Relaxed structures from a DFT study of Nb on Si's site at the 90° Shockley partial in Si (Fd-3m)

They can include metastable forms and reference structures, such as a clean host or a free molecule. Learned potentials proposed many of the starting structures, and made any amorphous part.

The defect in the dipole's cell (NbSi575, net moment 1 μB), relaxed in r2SCAN:
576
Lattice="18.8433 -18.9121 -0.0004 21.0148 18.9121 -0.0003 0 0 15.3992" pbc="T T T"
Si 16.461 -12.989 0.048
Si 23.086 -12.99 0.044
Si 18.675 -12.202 0.04
Si 25.258 -12.156 0.035
Si 11.943 -9.833 0.028
Si 9.705 -5.787 0.046
Si 30.736 5.859 0.003
Si 32.976 6.685 0.045
Si 28.491 9.862 0.027
Si 15.168 12.172 0.039
Si 21.754 12.212 0.042
Si 17.343 13 0.045
Si 23.969 12.999 0.05
Si 21.015 -16.151 0.105
Si 16.573 -15.349 0.095
Si 7.473 -6.653 0.051
Si 9.695 -3.371 0.068
Si 31.77 -2.864 0.136
Si 5.067 -2.747 0.111
Si 35.382 2.753 0.113
Si 8.649 2.898 0.128
Nb 30.724 3.277 0.109
Si 4.346 3.57 0.103
Si 17.248 15.351 0.103
Si 23.871 15.359 0.097
Si 19.423 16.161 0.108
Si 37.953 -0.394 0.201
Si 2.485 0.404 0.2
Si 4.741 -0.391 0.264
Si 35.697 0.397 0.277
Si 9.09 0.62 0.533
Si 31.335 -0.576 0.574
Si 29.05 -0.603 1.431
Si 11.359 0.629 1.422
Si 15.74 -0.395 1.687
Si 18.002 0.396 1.748
Si 24.659 0.401 1.692
Si 26.371 -5.922 1.842
Si 26.432 -3.583 1.802
Si 13.146 -3.473 1.821
Si 19.895 -3.541 1.824
Si 28.648 -2.892 1.788
Si 15.447 -2.74 1.815
Si 22.129 -2.737 1.813
Si 22.401 -0.388 1.752
Si 18.279 2.746 1.811
Si 24.933 2.75 1.828
Si 11.776 2.911 1.781
Si 27.223 3.476 1.824
Si 13.989 3.598 1.798
Si 20.514 3.551 1.823
Si 14.053 5.936 1.84
Si 15.298 -9.836 1.928
Si 21.949 -9.842 1.916
Si 28.521 -9.796 1.862
Si 17.529 -9.053 1.916
Si 24.145 -9.036 1.905
Si 30.738 -6.785 1.859
Si 17.559 -6.69 1.873
Si 24.164 -6.692 1.863
Si 13.084 -5.854 1.877
Si 19.791 -5.9 1.864
Si 20.628 5.911 1.863
Si 27.333 5.857 1.868
Si 29.595 6.627 1.943
Si 16.258 6.706 1.862
Si 22.861 6.701 1.872
Si 9.687 6.8 1.857
Si 16.281 9.05 1.906
Si 22.896 9.065 1.916
Si 11.904 9.81 1.863
Si 25.129 9.848 1.927
Si 18.477 9.855 1.917
Si 17.709 -16.142 2.031
Si 19.903 -15.347 2.022
Si 13.099 -13.014 1.982
Si 19.791 -12.992 1.972
Si 15.325 -12.207 1.968
Si 21.988 -12.196 1.963
Si 10.813 -9.028 1.954
Si 10.826 -6.622 1.958
Si 32.915 -5.975 1.968
Si 6.317 -5.884 1.982
Si 32.857 -3.642 2.045
Si 6.244 -3.512 2.022
Si 35.002 -2.782 2.047
Si 8.465 -2.648 2.029
Si 5.442 2.769 2.038
Si 34.247 3.529 2.045
Si 7.57 3.662 2.04
Si 7.509 5.994 1.966
Si 29.604 9.035 1.954
Si 18.442 12.209 1.965
Si 25.106 12.219 1.968
Si 20.64 13.003 1.974
Si 20.536 15.358 2.025
Si 22.733 16.152 2.03
Si 1.415 -0.399 2.119
Si 39.023 0.41 2.121
Si 32.091 2.565 2.147
Si 34.658 -0.445 2.231
Si 5.807 0.422 2.213
Si 8.086 -0.311 2.392
Si 32.389 0.25 2.463
Si 12.372 -0.304 3.416
Si 28.037 0.317 3.422
Si 25.744 -0.396 3.59
Si 14.665 0.407 3.587
Si 29.645 -3.753 3.737
Si 16.548 -3.539 3.747
Si 23.199 -3.529 3.741
Si 18.808 -2.751 3.744
Si 25.421 -2.739 3.718
Si 12.023 -2.645 3.738
Si 19.075 -0.4 3.681
Si 21.328 0.408 3.683
Si 28.387 2.657 3.728
Si 14.994 2.75 3.715
Si 21.589 2.76 3.75
Si 17.215 3.541 3.74
Si 10.774 3.759 3.732
Si 18.642 -9.839 3.846
Si 25.226 -9.825 3.835
Si 27.422 -9.051 3.79
Si 14.169 -9.049 3.847
Si 20.856 -9.046 3.836
Si 14.197 -6.668 3.806
Si 20.885 -6.688 3.793
Si 27.423 -6.732 3.771
Si 29.642 -6.056 3.773
Si 16.451 -5.902 3.793
Si 23.099 -5.885 3.783
Si 23.844 3.549 3.756
Si 17.322 5.898 3.783
Si 23.967 5.911 3.792
Si 10.78 6.064 3.77
Si 12.998 6.742 3.769
Si 19.536 6.701 3.793
Si 26.225 6.674 3.8
Si 13.002 9.062 3.79
Si 19.57 9.059 3.837
Si 26.254 9.056 3.847
Si 15.198 9.838 3.835
Si 21.785 9.852 3.847
Si 16.464 -12.985 3.9
Si 23.086 -12.991 3.894
Si 18.678 -12.198 3.891
Si 25.257 -12.158 3.885
Si 11.93 -9.851 3.879
Si 7.473 -6.653 3.901
Si 9.705 -5.788 3.895
Si 9.695 -3.371 3.917
Si 30.729 3.37 3.919
Si 30.723 5.788 3.877
Si 32.951 6.662 3.898
Si 28.492 9.86 3.879
Si 15.169 12.172 3.888
Si 21.753 12.212 3.892
Si 17.345 12.995 3.901
Si 23.969 12.999 3.9
Si 23.871 15.359 3.947
Si 21.014 -16.151 3.957
Si 16.59 -15.343 3.957
Si 31.777 -2.912 3.998
Si 5.067 -2.747 3.961
Si 35.405 2.758 3.978
Si 8.649 2.898 3.976
Si 4.346 3.569 3.953
Si 17.249 15.344 3.965
Si 19.423 16.159 3.96
Si 4.741 -0.391 4.114
Si 37.96 -0.395 4.057
Si 2.484 0.404 4.05
Si 35.707 0.398 4.127
Si 31.333 -0.646 4.424
Si 9.09 0.62 4.382
Si 29.054 -0.621 5.275
Si 11.359 0.629 5.271
Si 15.739 -0.395 5.537
Si 24.671 0.406 5.539
Si 28.642 -2.903 5.635
Si 22.409 -0.385 5.599
Si 18 0.396 5.599
Si 11.775 2.911 5.631
Si 13.988 3.598 5.648
Si 28.521 -9.797 5.713
Si 30.739 -6.787 5.711
Si 17.559 -6.691 5.722
Si 24.164 -6.693 5.713
Si 13.083 -5.854 5.726
Si 19.792 -5.899 5.713
Si 26.369 -5.925 5.691
Si 26.428 -3.587 5.651
Si 13.146 -3.473 5.671
Si 19.898 -3.54 5.672
Si 15.446 -2.741 5.665
Si 22.134 -2.734 5.662
Si 18.275 2.746 5.663
Si 24.967 2.752 5.663
Si 27.272 3.483 5.665
Si 20.508 3.552 5.676
Si 14.052 5.936 5.689
Si 20.627 5.911 5.713
Si 27.338 5.863 5.721
Si 16.257 6.707 5.712
Si 22.861 6.702 5.721
Si 9.688 6.799 5.708
Si 11.904 9.809 5.714
Si 13.094 -13.019 5.829
Si 19.792 -12.991 5.822
Si 15.321 -12.209 5.817
Si 21.989 -12.196 5.813
Si 15.295 -9.838 5.777
Si 21.949 -9.842 5.766
Si 17.527 -9.054 5.765
Si 10.814 -9.026 5.804
Si 24.145 -9.036 5.755
Si 10.826 -6.621 5.808
Si 32.92 -5.989 5.825
Si 6.317 -5.884 5.831
Si 7.51 5.993 5.816
Si 29.599 6.624 5.793
Si 29.61 9.031 5.801
Si 16.28 9.051 5.756
Si 22.896 9.065 5.766
Si 25.129 9.848 5.776
Si 18.477 9.853 5.768
Si 18.442 12.206 5.819
Si 25.106 12.219 5.818
Si 20.639 13.003 5.824
Si 17.715 -16.141 5.888
Si 19.908 -15.346 5.877
Si 32.862 -3.661 5.908
Si 6.244 -3.512 5.872
Si 34.988 -2.761 5.894
Si 8.465 -2.648 5.879
Si 31.959 2.654 5.887
Si 5.445 2.77 5.887
Si 34.185 3.52 5.868
Si 7.572 3.662 5.889
Si 20.536 15.359 5.877
Si 22.733 16.152 5.881
Si 1.417 -0.4 5.971
Si 39.027 0.41 5.974
Si 34.624 -0.413 6.07
Si 5.808 0.423 6.062
Si 8.087 -0.311 6.242
Si 32.342 0.319 6.262
Si 12.371 -0.304 7.266
Si 28.046 0.314 7.27
Si 25.75 -0.395 7.438
Si 14.663 0.407 7.436
Si 19.078 -0.399 7.529
Si 21.333 0.41 7.529
Si 27.424 -9.047 7.64
Si 20.885 -6.688 7.643
Si 27.426 -6.727 7.62
Si 29.645 -6.05 7.623
Si 16.451 -5.901 7.642
Si 23.099 -5.885 7.632
Si 29.649 -3.744 7.587
Si 16.549 -3.538 7.595
Si 23.2 -3.528 7.59
Si 18.81 -2.75 7.593
Si 25.423 -2.738 7.567
Si 12.023 -2.646 7.588
Si 28.395 2.657 7.585
Si 14.99 2.75 7.565
Si 21.602 2.761 7.592
Si 17.209 3.542 7.589
Si 23.865 3.549 7.593
Si 10.774 3.759 7.582
Si 17.32 5.899 7.632
Si 23.969 5.912 7.64
Si 10.78 6.064 7.621
Si 12.998 6.741 7.62
Si 19.535 6.701 7.643
Si 13.002 9.061 7.641
Si 16.46 -12.988 7.747
Si 23.088 -12.989 7.743
Si 18.675 -12.2 7.739
Si 25.26 -12.156 7.735
Si 11.93 -9.848 7.729
Si 18.64 -9.84 7.695
Si 25.228 -9.822 7.684
Si 14.169 -9.047 7.697
Si 20.855 -9.047 7.685
Si 7.474 -6.654 7.748
Si 14.197 -6.666 7.656
Si 9.705 -5.787 7.744
Si 30.718 5.799 7.737
Si 26.225 6.677 7.652
Si 32.951 6.664 7.747
Si 19.569 9.059 7.688
Si 26.254 9.058 7.696
Si 15.199 9.834 7.689
Si 21.784 9.853 7.696
Si 28.493 9.859 7.724
Si 15.171 12.167 7.745
Si 21.753 12.213 7.742
Si 17.342 13.003 7.749
Si 23.969 12.999 7.749
Si 21.025 -16.15 7.804
Si 16.561 -15.348 7.795
Si 9.694 -3.371 7.766
Si 31.776 -2.884 7.839
Si 5.067 -2.745 7.809
Si 35.361 2.758 7.809
Si 8.649 2.898 7.827
Si 30.727 3.383 7.768
Si 4.354 3.571 7.802
Si 17.242 15.356 7.81
Si 23.872 15.359 7.797
Si 19.419 16.163 7.809
Si 37.948 -0.392 7.902
Si 2.487 0.404 7.901
Si 4.742 -0.39 7.964
Si 35.689 0.402 7.972
Si 9.09 0.62 8.232
Si 31.336 -0.606 8.253
Si 29.06 -0.616 9.126
Si 11.359 0.629 9.121
Si 15.739 -0.395 9.385
Si 22.41 -0.385 9.447
Si 18 0.396 9.446
Si 24.672 0.406 9.386
Si 26.371 -5.922 9.54
Si 26.431 -3.584 9.501
Si 13.146 -3.472 9.52
Si 19.898 -3.54 9.521
Si 28.645 -2.898 9.486
Si 15.446 -2.74 9.514
Si 22.133 -2.734 9.511
Si 18.275 2.746 9.507
Si 24.964 2.752 9.512
Si 11.775 2.911 9.482
Si 27.268 3.484 9.517
Si 13.988 3.598 9.499
Si 20.508 3.552 9.516
Si 14.052 5.936 9.54
Si 15.296 -9.836 9.627
Si 21.95 -9.841 9.615
Si 28.522 -9.796 9.562
Si 17.528 -9.052 9.615
Si 24.145 -9.035 9.604
Si 30.739 -6.784 9.56
Si 17.559 -6.69 9.572
Si 24.165 -6.691 9.562
Si 13.084 -5.853 9.576
Si 19.792 -5.899 9.562
Si 20.627 5.911 9.561
Si 27.336 5.865 9.574
Si 29.593 6.638 9.646
Si 16.258 6.705 9.564
Si 22.86 6.703 9.569
Si 9.688 6.8 9.558
Si 16.281 9.048 9.609
Si 22.896 9.066 9.614
Si 11.905 9.812 9.564
Si 25.128 9.849 9.625
Si 18.476 9.856 9.618
Si 17.718 -16.141 9.718
Si 19.91 -15.346 9.716
Si 13.096 -13.013 9.678
Si 19.793 -12.991 9.669
Si 15.323 -12.207 9.666
Si 21.989 -12.195 9.661
Si 10.814 -9.024 9.654
Si 10.827 -6.619 9.657
Si 32.916 -5.976 9.673
Si 6.316 -5.88 9.676
Si 6.244 -3.509 9.719
Si 34.985 -2.754 9.745
Si 8.466 -2.647 9.728
Si 31.961 2.665 9.727
Si 5.445 2.77 9.739
Si 34.188 3.528 9.722
Si 7.572 3.663 9.741
Si 7.51 5.994 9.666
Si 29.607 9.042 9.651
Si 18.441 12.211 9.667
Si 25.106 12.22 9.667
Si 20.639 13.005 9.674
Si 20.534 15.36 9.725
Si 22.732 16.153 9.729
Si 32.854 -3.643 9.754
Si 1.414 -0.399 9.818
Si 39.021 0.411 9.819
Si 34.619 -0.406 9.924
Si 5.809 0.423 9.913
Si 8.088 -0.31 10.092
Si 32.336 0.33 10.113
Si 12.373 -0.303 11.116
Si 28.042 0.313 11.12
Si 25.746 -0.396 11.288
Si 14.665 0.407 11.286
Si 29.651 -3.739 11.438
Si 16.548 -3.538 11.445
Si 23.199 -3.529 11.439
Si 18.809 -2.75 11.441
Si 25.421 -2.739 11.416
Si 12.024 -2.645 11.437
Si 19.074 -0.399 11.376
Si 21.327 0.408 11.375
Si 28.382 2.656 11.438
Si 14.995 2.75 11.415
Si 21.588 2.76 11.435
Si 17.216 3.54 11.439
Si 23.842 3.552 11.43
Si 10.774 3.76 11.433
Si 18.643 -9.837 11.544
Si 25.228 -9.822 11.534
Si 14.171 -9.045 11.547
Si 20.857 -9.045 11.534
Si 27.425 -9.046 11.489
Si 14.198 -6.665 11.505
Si 20.885 -6.687 11.492
Si 27.428 -6.726 11.469
Si 29.647 -6.045 11.473
Si 16.452 -5.9 11.491
Si 23.099 -5.885 11.482
Si 17.322 5.897 11.482
Si 23.965 5.914 11.488
Si 10.78 6.065 11.471
Si 12.999 6.743 11.47
Si 19.537 6.7 11.492
Si 26.221 6.678 11.503
Si 13.002 9.063 11.491
Si 19.571 9.059 11.536
Si 26.252 9.06 11.545
Si 15.198 9.839 11.538
Si 21.785 9.852 11.545
Si 16.594 -15.342 11.632
Si 16.468 -12.984 11.595
Si 23.087 -12.99 11.593
Si 18.68 -12.197 11.588
Si 25.259 -12.156 11.585
Si 11.931 -9.845 11.579
Si 7.471 -6.643 11.594
Si 9.705 -5.785 11.594
Si 9.695 -3.37 11.617
Si 35.411 2.764 11.636
Si 30.707 3.41 11.595
Si 30.715 5.82 11.584
Si 32.954 6.669 11.596
Si 28.487 9.875 11.568
Si 15.168 12.174 11.592
Si 21.754 12.212 11.591
Si 17.341 13.006 11.598
Si 23.969 13 11.599
Si 23.872 15.359 11.646
Si 21.015 -16.15 11.653
Si 31.775 -2.868 11.693
Si 5.067 -2.747 11.659
Si 2.485 0.404 11.749
Si 8.65 2.898 11.678
Si 4.346 3.57 11.652
Si 17.241 15.359 11.659
Si 19.419 16.163 11.658
Si 4.741 -0.391 11.813
Si 37.95 -0.392 11.751
Si 35.696 0.407 11.82
Si 31.327 -0.585 12.116
Si 9.091 0.62 12.083
Si 29.045 -0.615 12.982
Si 11.36 0.629 12.971
Si 15.741 -0.394 13.235
Si 24.659 0.402 13.233
Si 28.641 -2.899 13.336
Si 22.401 -0.387 13.294
Si 18.002 0.396 13.297
Si 24.929 2.753 13.346
Si 11.776 2.911 13.331
Si 27.215 3.482 13.344
Si 13.99 3.597 13.348
Si 28.522 -9.794 13.412
Si 30.738 -6.782 13.411
Si 17.56 -6.688 13.421
Si 24.163 -6.693 13.412
Si 13.085 -5.851 13.426
Si 19.792 -5.899 13.412
Si 26.369 -5.925 13.389
Si 26.426 -3.587 13.35
Si 13.147 -3.471 13.37
Si 19.895 -3.54 13.371
Si 15.447 -2.74 13.364
Si 22.13 -2.736 13.36
Si 18.28 2.745 13.36
Si 20.514 3.551 13.37
Si 14.053 5.936 13.389
Si 20.627 5.911 13.412
Si 27.334 5.865 13.422
Si 16.258 6.706 13.412
Si 22.86 6.702 13.42
Si 9.687 6.801 13.407
Si 11.904 9.813 13.414
Si 13.108 -13.006 13.524
Si 19.791 -12.992 13.521
Si 15.332 -12.201 13.514
Si 21.988 -12.196 13.512
Si 15.301 -9.831 13.476
Si 21.949 -9.843 13.465
Si 17.531 -9.05 13.464
Si 10.813 -9.022 13.504
Si 24.144 -9.036 13.454
Si 10.827 -6.618 13.507
Si 32.916 -5.973 13.522
Si 6.317 -5.884 13.53
Si 32.061 2.685 13.467
Si 34.26 3.536 13.543
Si 7.51 5.994 13.516
Si 29.586 6.666 13.485
Si 16.281 9.05 13.456
Si 22.897 9.065 13.465
Si 29.598 9.06 13.489
Si 25.128 9.849 13.476
Si 18.477 9.854 13.466
Si 18.442 12.208 13.514
Si 25.106 12.22 13.517
Si 20.64 13.004 13.523
Si 17.71 -16.141 13.576
Si 19.904 -15.347 13.571
Si 32.854 -3.639 13.602
Si 6.244 -3.512 13.571
Si 34.986 -2.752 13.595
Si 8.466 -2.648 13.579
Si 5.442 2.77 13.588
Si 7.57 3.663 13.59
Si 20.536 15.359 13.573
Si 22.733 16.153 13.579
Si 1.415 -0.399 13.667
Si 39.023 0.411 13.668
Si 34.625 -0.4 13.774
Si 5.807 0.423 13.762
Si 8.087 -0.31 13.942
Si 32.345 0.352 13.977
Si 12.373 -0.304 14.966
Si 27.977 0.262 14.971
Si 25.703 -0.431 15.138
Si 14.666 0.406 15.136
Si 19.077 -0.398 15.229
Si 21.331 0.409 15.229
Si 27.424 -9.046 15.339
Si 20.879 -6.694 15.342
Si 27.426 -6.725 15.32
Si 29.645 -6.045 15.324
Si 16.455 -5.897 15.342
Si 23.092 -5.895 15.332
Si 29.649 -3.739 15.288
Si 16.551 -3.535 15.295
Si 23.184 -3.543 15.29
Si 25.401 -2.764 15.268
Si 18.811 -2.748 15.293
Si 12.023 -2.646 15.288
Si 28.244 2.595 15.265
Si 14.995 2.75 15.265
Si 21.598 2.761 15.292
Si 17.216 3.541 15.289
Si 23.856 3.55 15.295
Si 10.774 3.759 15.282
Si 17.322 5.897 15.332
Si 23.966 5.912 15.34
Si 10.78 6.064 15.32
Si 12.999 6.742 15.319
Si 19.537 6.7 15.342
Si 13.002 9.062 15.34
Si 18.639 -9.842 15.395
Si 25.228 -9.822 15.384
Si 20.853 -9.051 15.385
Si 14.179 -9.037 15.396
Si 14.202 -6.659 15.355
Si 26.221 6.677 15.352
Si 19.57 9.059 15.386
Si 26.253 9.058 15.396
Si 15.198 9.838 15.386
Si 21.785 9.852 15.396
